Relaxed structures from a DFT study of a Si dangling bond (backed by two Si and one Ge, a model of the Pb1 centre) near the interface of SiO2 on Si0.5Ge0.5(001) strained to Si

They can include metastable forms and reference structures, such as a clean host or a free molecule. Learned potentials proposed many of the starting structures, and made any amorphous part.

A reaction's end (Ge44H6O69Si89), relaxed in r2SCAN:
208
Lattice="10.8886 0 0 0 10.8886 0 0.5626 0.159 30.5215" pbc="T T T"
O 2.866 8.158 0.129
O 8.383 2.667 0.245
Si 4.395 4.143 0.628
Si 1.693 7.084 0.58
Si 3.938 9.319 0.621
Si 1.32 1.237 0.703
Si 9.14 9.1 0.739
Si 7.286 1.543 0.755
Si 9.452 3.782 0.834
Si 7.502 7.348 0.75
Si 2.799 5.394 1.862
Ge 5.624 8.229 1.935
Ge 5.725 2.801 2.042
Si 8.316 5.497 1.988
Ge 0.141 8.232 1.957
Si 2.816 10.878 1.997
Si 8.282 10.82 2.107
Ge 0.111 2.634 2.17
Ge 4.208 6.764 3.297
Ge 4.222 1.391 3.353
Si 1.536 4.085 3.39
Ge 9.716 6.793 3.421
Si 1.493 9.556 3.423
Ge 9.623 1.264 3.548
Si 7.026 4.162 3.465
Si 6.883 9.554 3.475
Si 2.882 8.178 4.732
Si 2.894 2.769 4.783
Si 8.328 2.767 4.845
Ge 0.177 5.401 4.844
Ge 5.561 5.438 4.823
Si 8.312 8.196 4.787
Ge 0.15 10.814 4.922
Ge 5.538 10.902 4.862
Ge 1.552 1.39 6.218
Ge 6.971 1.399 6.237
Si 4.201 4.089 6.23
Si 9.671 4.071 6.247
Ge 1.576 6.821 6.205
Ge 6.98 6.829 6.214
Si 4.161 9.514 6.208
Si 9.618 9.489 6.266
Ge 5.595 2.778 7.646
Si 2.878 5.432 7.635
Si 8.31 5.412 7.607
Ge 0.159 8.174 7.632
Ge 5.585 8.221 7.625
Si 2.844 10.857 7.613
Si 8.298 10.874 7.636
Ge 0.168 2.757 7.661
Ge 4.185 1.363 8.996
Si 6.996 4.101 9.048
Ge 9.66 6.768 9.018
Si 1.521 9.532 9.038
Si 6.958 9.556 9.044
Ge 9.642 1.361 9.057
Si 1.555 4.098 9.051
Ge 4.214 6.817 9.053
Si 2.901 2.756 10.428
Si 2.866 8.218 10.449
Si 8.314 8.174 10.378
Ge 5.551 10.898 10.431
Si 8.314 2.766 10.467
Ge 5.619 5.428 10.458
Ge 11.045 5.404 10.458
Ge 11.037 10.855 10.46
Ge 1.578 1.369 11.833
Si 4.232 4.086 11.848
Si 9.606 9.492 11.793
Ge 6.902 1.414 11.856
Si 9.674 4.08 11.879
Ge 1.549 6.807 11.86
Ge 7.02 6.825 11.856
Si 4.183 9.58 11.855
Si 8.197 10.793 13.13
Ge 11.083 2.725 13.243
Si 2.925 5.416 13.245
Ge 5.6 8.247 13.197
Ge 10.984 8.181 13.22
Si 8.358 5.438 13.281
Si 2.886 10.914 13.314
Ge 5.565 2.814 13.364
Ge 9.588 1.234 14.426
Si 1.616 4.059 14.632
Ge 4.287 6.847 14.62
Si 1.494 9.502 14.59
Si 7.044 4.146 14.727
Ge 9.676 6.81 14.739
Si 6.934 9.535 14.671
Ge 4.194 1.404 14.83
Si 10.895 10.768 15.843
Si 8.454 2.678 15.921
Ge 11.156 5.375 16.036
Si 2.83 8.175 15.96
Ge 5.841 5.703 16.121
Si 8.288 8.235 16.095
Si 3.033 3.008 16.224
Ge 5.658 10.902 16.173
O 0.824 1.152 16.511
Si 9.568 4.184 17.325
Si 4.017 9.605 17.344
Si 7.358 1.215 17.393
Si 4.249 4.616 17.371
Si 1.829 6.59 17.369
Si 9.448 9.769 17.382
O 2.287 2.684 17.736
Si 0.838 2.006 17.85
Ge 6.976 7.161 17.798
O 3.069 5.644 17.896
O 8.441 10.967 17.915
H 3.077 10.566 18
H 10.69 3.161 18.059
O 6.836 2.058 18.691
O 5.031 4.017 18.67
O 1.113 7.222 18.69
O 10.013 8.988 18.716
Si 5.353 8.547 18.899
O 0.399 1.096 19.091
Si 6.326 3.41 19.421
Si 10.672 7.7 19.465
O 7.536 4.477 19.593
O 9.632 6.456 19.564
Si 8.056 6.024 19.702
O 5.943 9.835 19.755
O 4.74 7.522 20.037
Si 10.948 1.21 20.68
O 5.826 3.026 20.891
O 11.136 8.18 20.941
O 9.353 1.138 20.991
O 0.66 2.624 21.14
O 7.771 6.392 21.281
Si 5.656 10.37 21.263
O 4.638 0.73 21.357
O 0.75 10.803 21.363
O 3.243 2.916 21.538
Si 4.567 7.636 21.648
Si 4.703 2.294 21.772
O 1.608 4.964 21.88
Si 10.98 9.434 21.943
O 7.061 10.865 21.866
O 3.037 7.266 22.017
Si 8.616 0.223 22.128
Si 1.772 3.346 22.063
O 4.977 9.146 22.087
O 9.39 9.689 22.163
O 5.502 6.601 22.452
Si 7.015 6.096 22.686
Si 2.335 6.057 22.827
O 7.014 4.525 23.117
O 5.207 2.515 23.297
O 0.809 9.134 23.349
O 8.769 0.958 23.551
O 1.464 2.838 23.562
O 3.474 5.217 23.613
O 1.336 6.646 23.945
O 7.643 6.948 23.916
Si 6.226 3.492 24.099
H 1.939 3.219 24.309
Si 0.651 8.002 24.488
O 9.994 7.69 24.728
O 7.23 2.554 24.949
Si 8.117 1.202 25.003
Si 3.939 5.109 25.147
O 5.373 4.376 25.157
Si 8.561 7.193 25.223
O 7.217 10.792 25.418
O 2.779 4.186 25.815
O 4.049 6.571 25.815
O 1.311 8.512 25.855
O 9.345 1.432 26.026
O 8.711 5.79 26.036
O 7.974 8.355 26.196
O 5.454 8.828 26.193
H 2.772 10.539 26.278
Si 6.899 9.549 26.42
O 0.783 2.68 26.661
Si 4.564 7.66 26.901
Si 2.132 9.395 26.935
Si 10.182 2.227 27.149
Si 2.061 3.558 27.118
O 9.383 3.6 27.503
Si 8.986 5.177 27.509
O 3.276 8.4 27.552
O 3.143 2.612 27.851
O 5.305 4.163 27.917
O 6.928 10.173 27.921
O 5.442 6.84 27.998
O 1.651 4.779 28.083
O 1.122 9.948 28.073
O 5.411 1.461 28.243
O 10.206 6.03 28.185
O 10.378 1.18 28.377
O 7.626 5.341 28.363
Si 4.596 2.827 28.522
Si 6.038 5.455 28.596
Si 6.178 0.237 28.992
Si 0.604 5.537 29.049
Si 11.038 10.758 29.081
O 9.92 9.741 29.681
O 1.419 6.733 29.771
H 7.761 7.281 29.841
O 5.109 10.223 29.814
O 7.265 0.92 29.967
O 4.451 3.126 30.109
O 10.931 4.473 30.117
H 2.446 2.287 30.213
O 5.747 5.399 30.197
O 0.957 0.323 30.401

A reaction's end (Ge44H6O69Si89), relaxed in HSE06:
208
Lattice="10.8886 0 0 0 10.8886 0 0.5626 0.159 30.5215" pbc="T T T"
O 2.871 8.152 0.149
O 8.377 2.67 0.27
Si 4.4 4.154 0.634
Si 1.699 7.079 0.595
Si 3.94 9.312 0.639
Si 1.325 1.221 0.712
Si 7.283 1.542 0.768
Si 7.512 7.347 0.774
Si 9.147 9.103 0.751
Si 9.447 3.781 0.853
Si 2.809 5.399 1.877
Ge 5.629 8.225 1.95
Si 8.315 5.494 2.009
Ge 0.143 8.229 1.968
Si 2.81 10.864 2.013
Ge 5.718 2.799 2.051
Si 8.281 10.819 2.115
Ge 0.119 2.629 2.174
Ge 4.21 6.767 3.312
Ge 4.215 1.388 3.36
Si 1.542 4.084 3.395
Ge 9.716 6.794 3.433
Si 1.49 9.549 3.439
Si 7.02 4.16 3.476
Si 6.885 9.555 3.485
Ge 9.623 1.265 3.554
Si 2.882 8.178 4.744
Si 2.892 2.77 4.79
Si 8.326 2.767 4.849
Ge 0.179 5.397 4.848
Ge 5.559 5.437 4.834
Si 8.31 8.198 4.794
Ge 0.145 10.812 4.93
Ge 5.535 10.902 4.867
Ge 1.548 1.391 6.223
Ge 6.969 1.398 6.241
Si 4.196 4.089 6.237
Si 9.667 4.072 6.249
Ge 1.575 6.819 6.212
Ge 6.978 6.83 6.221
Si 4.158 9.516 6.214
Si 9.612 9.49 6.273
Ge 5.592 2.779 7.648
Si 2.876 5.43 7.641
Si 8.307 5.411 7.609
Ge 0.154 8.174 7.633
Ge 5.581 8.223 7.629
Si 2.839 10.857 7.616
Si 8.294 10.874 7.639
Ge 0.162 2.759 7.664
Ge 4.179 1.365 8.996
Si 6.993 4.102 9.048
Ge 9.654 6.77 9.019
Si 1.516 9.533 9.037
Si 6.955 9.558 9.046
Ge 9.635 1.363 9.059
Si 1.551 4.1 9.053
Ge 4.208 6.82 9.057
Si 2.896 2.759 10.426
Si 2.858 8.222 10.448
Si 8.309 8.176 10.377
Ge 5.546 10.901 10.429
Si 8.306 2.768 10.467
Ge 5.616 5.429 10.456
Ge 11.041 5.408 10.458
Ge 11.032 10.856 10.457
Ge 1.574 1.369 11.828
Si 4.224 4.09 11.843
Si 9.599 9.498 11.79
Ge 6.891 1.42 11.857
Si 9.666 4.084 11.873
Ge 1.541 6.815 11.862
Ge 7.015 6.828 11.854
Si 4.174 9.585 11.851
Si 8.187 10.793 13.123
Ge 11.074 2.727 13.231
Si 2.92 5.421 13.238
Ge 5.588 8.25 13.188
Ge 10.976 8.192 13.222
Si 8.352 5.439 13.274
Si 2.88 10.916 13.31
Ge 5.552 2.82 13.363
Ge 9.582 1.237 14.415
Si 1.609 4.06 14.614
Ge 4.279 6.85 14.616
Si 1.49 9.512 14.592
Si 7.037 4.15 14.717
Ge 9.666 6.813 14.731
Si 6.924 9.535 14.661
Ge 4.182 1.405 14.828
Si 10.885 10.776 15.837
Si 8.445 2.68 15.906
Ge 11.153 5.377 16.016
Si 2.825 8.181 15.958
Ge 5.838 5.707 16.111
Si 8.269 8.231 16.083
Si 3.013 3.012 16.212
Ge 5.65 10.901 16.163
O 0.792 1.159 16.524
Si 9.542 4.208 17.296
Si 4.016 9.605 17.344
Si 7.351 1.216 17.377
Si 4.239 4.614 17.354
Si 1.824 6.588 17.355
Si 9.432 9.766 17.358
O 2.259 2.702 17.716
Si 0.809 2.034 17.844
Ge 6.969 7.157 17.795
O 3.066 5.647 17.877
O 8.432 10.967 17.889
H 10.669 3.191 18.045
H 3.08 10.567 17.999
O 5.027 4.01 18.644
O 6.828 2.058 18.672
O 1.099 7.214 18.671
O 10.003 8.975 18.678
Si 5.348 8.548 18.902
O 0.373 1.149 19.1
Si 6.317 3.407 19.402
Si 10.662 7.699 19.442
O 7.53 4.467 19.571
O 9.626 6.456 19.557
Si 8.055 6.01 19.692
O 5.934 9.837 19.754
O 4.743 7.53 20.044
Si 10.935 1.236 20.688
O 5.809 3.03 20.869
O 11.128 8.2 20.907
O 9.345 1.163 21.012
O 0.652 2.638 21.166
O 4.634 0.736 21.346
O 7.772 6.364 21.271
Si 5.65 10.377 21.257
O 0.738 10.817 21.344
O 3.235 2.92 21.541
Si 4.575 7.646 21.654
Si 4.696 2.298 21.761
O 1.61 4.969 21.906
Si 10.97 9.447 21.914
O 7.055 10.87 21.856
O 3.05 7.263 22.021
Si 8.608 0.228 22.128
Si 1.772 3.352 22.08
O 4.969 9.16 22.086
O 9.382 9.697 22.135
O 5.524 6.632 22.462
Si 7.028 6.099 22.686
Si 2.34 6.069 22.84
O 6.999 4.534 23.128
O 5.208 2.517 23.28
O 0.796 9.145 23.317
O 8.757 0.932 23.563
O 1.478 2.838 23.577
O 3.474 5.234 23.632
O 1.34 6.674 23.945
O 7.686 6.941 23.904
Si 6.215 3.489 24.096
H 1.934 3.231 24.326
Si 0.659 8.035 24.477
O 10.01 7.722 24.752
O 7.222 2.55 24.935
Si 8.108 1.201 25.008
O 5.354 4.35 25.163
Si 3.936 5.106 25.162
Si 8.578 7.206 25.224
O 7.207 10.803 25.443
O 2.764 4.2 25.828
O 4.066 6.562 25.832
O 1.338 8.573 25.819
O 9.338 1.448 26.024
O 8.735 5.811 26.043
O 7.966 8.365 26.185
O 5.452 8.826 26.214
H 2.804 10.573 26.326
Si 6.893 9.553 26.433
O 0.784 2.677 26.674
Si 4.562 7.657 26.916
Si 2.142 9.416 26.937
Si 10.179 2.231 27.15
Si 2.057 3.558 27.129
O 9.389 3.609 27.5
Si 8.995 5.186 27.512
O 3.267 8.396 27.547
O 3.15 2.622 27.854
O 5.322 4.159 27.93
O 6.915 10.174 27.935
O 5.433 6.837 28.017
O 1.642 4.765 28.104
O 1.112 9.947 28.067
O 10.212 6.029 28.201
O 5.403 1.463 28.275
O 10.369 1.172 28.367
O 7.63 5.356 28.353
Si 4.597 2.835 28.535
Si 6.045 5.456 28.604
Si 6.174 0.238 29.012
Si 0.604 5.531 29.069
Si 11.035 10.757 29.078
O 9.926 9.742 29.694
O 1.43 6.716 29.791
O 5.114 10.225 29.841
H 7.777 7.267 29.868
O 7.264 0.919 29.981
O 4.434 3.153 30.114
O 10.919 4.481 30.139
H 2.489 2.259 30.237
O 5.765 5.396 30.204
O 0.959 0.329 30.39
